Computed values

| formula | symmetry | functional | remark | top optical phonon [cm⁻¹] |
|---|---|---|---|---|
| hexagonal CaCuBi | P6̄2m | PET-MAD-S 1.6 (machine-learned potential) | without LO-TO splitting | 255 |
| tetragonal SrCrNiP₂ | I4̄m2 | MACE-MPA-0 (machine-learned potential) | without LO-TO splitting | 298 |
| Ti2RuCoSi2 | Pmn21 | PET-OMat-S (machine-learned potential) | without LO-TO splitting | 435 |
| TiTa2Ge6 | C222 | PET-OMAD-S (machine-learned potential) | without LO-TO splitting | 284 |
| monoclinic In₈TeS₂Se₅ | Pm | MACE-MPA-0+D3(BJ) (machine-learned potential) | without LO-TO splitting | 275 |
| monoclinic BaCu₄P₂ | C2/m | LDA | without LO-TO splitting | 354 |
| tetragonal Ti₃GaC | P4/mbm | PBEsol | without LO-TO splitting | 710 |
| TiTa5W6 | Immm | MACE-MPA-0 (machine-learned potential) | without LO-TO splitting | 239 |
| trigonal Mg₂MnPd₃ | P3̄m1 | PBEsol | not the ground state; without LO-TO splitting | 295 |
| tetragonal MgLa₂Zn | P4/mmm | MACE-MPA-0 (machine-learned potential) | without LO-TO splitting | 178 |
| tetragonal Hf₂RhAu₃ | P4mm | PET-OMat-S (machine-learned potential) | without LO-TO splitting | 166 |
| monoclinic Cu₂RhSe₄ | P2/m | PBEsol | without LO-TO splitting | 261 |
| tetragonal Mg₂HgZn₂Se₅ | I4̄m2 | PBEsol | without LO-TO splitting | 328 |
| tetragonal Sc₃Ru₂Ga | P4/mmm | PET-MAD-S 1.6 (machine-learned potential) | without LO-TO splitting | 311 |
| monoclinic AuIn₈Bi₂ | C2/m | PBEsol | without LO-TO splitting | 147 |
| tetragonal CdHg₄S₂Se₃ | I4̄m2 | Stillinger-Weber (force field) | without LO-TO splitting | 362 |
| monoclinic Ni₃Cu₇ | C2/m | PBEsol | without LO-TO splitting | 280 |
| tetragonal BaPtGa₃ | I4mm | PET-MAD-S 1.6 (machine-learned potential) | without LO-TO splitting | 182 |
| orthorhombic RhCu₅ | Cmmm | PET-MAD-S 1.6 (machine-learned potential) | without LO-TO splitting | 248 |
| rhombohedral Ag₃AuSe₂ | R32 | PET-OMAD-S (machine-learned potential) | without LO-TO splitting | 199 |
| orthorhombic ScCoH₃ | Cmcm | r2SCAN | without LO-TO splitting | 1802 |
| monoclinic Ba₂CoN₂ | C2/m | MACE-MPA-0 (machine-learned potential) | without LO-TO splitting | 513 |
| AgCu6 | R-3 | PBEsol | without LO-TO splitting | 232 |
| hexagonal MnMoP₂ | P6₃/mmc | MACE-MPA-0 (machine-learned potential) | without LO-TO splitting | 292 |
| LiCdInSe3 | Cm | MACE-MPA-0 (machine-learned potential) | without LO-TO splitting | 359 |
| hexagonal MoNi₃ | P6₃/mmc | SevenNet-l3i5 (machine-learned potential) | without LO-TO splitting | 244 |
| orthorhombic BaCu₂HfSe₄ | I222 | PET-OMat-S (machine-learned potential) | without LO-TO splitting | 272 |
| TaAu5 | Amm2 | PET-OMAD-S (machine-learned potential) | without LO-TO splitting | 154 |
| tetragonal W₄Ir₅Zn | P4/mmm | PBEsol | without LO-TO splitting | 227 |
| monoclinic LuYO₄ | Cm | PBEsol | without LO-TO splitting | 893 |
| orthorhombic CdHg₂Zn₂Se₅ | Imm2 | Stillinger-Weber (force field) | without LO-TO splitting | 319 |
| SrCoNiP2 | I-4m2 | PBEsol | without LO-TO splitting | 360 |